First-principles data

CoNbSn half-Heusler by the relaxation of a second structure type (r2SCAN) -> calculated functional's gap in the ZrBeSi-type form 0.00 eV